First-principles data

ZnInCl3 (space group P1)
functional: BSE on r²SCAN
linear dichroism in Cl K-edge XAS: 0.23 Mb
BSE core-exciton binding energy of the first Cl K-edge peak: 0.7 eV

CsICl2 (space group R-3m)
functional: BSE on r²SCAN
linear dichroism in Cl K-edge XAS: 0.64 Mb
BSE core-exciton binding energy of the first Cl K-edge peak: 3.2 eV

Li5PSe4Cl2 (space group Cm)
functional: BSE on r²SCAN
linear dichroism in Cl K-edge XAS: 0.05 Mb
BSE core-exciton binding energy of the first Cl K-edge peak: -3.2 eV

LaHCl2 (space group P63/mmc)
functional: BSE on r²SCAN
linear dichroism in Cl K-edge XAS: 0.06 Mb
BSE core-exciton binding energy of the first Cl K-edge peak: 0.2 eV

TlHClF (space group Ima2)
functional: BSE on r²SCAN
linear dichroism in Cl K-edge XAS: 0.10 Mb
BSE core-exciton binding energy of the first Cl K-edge peak: -0.3 eV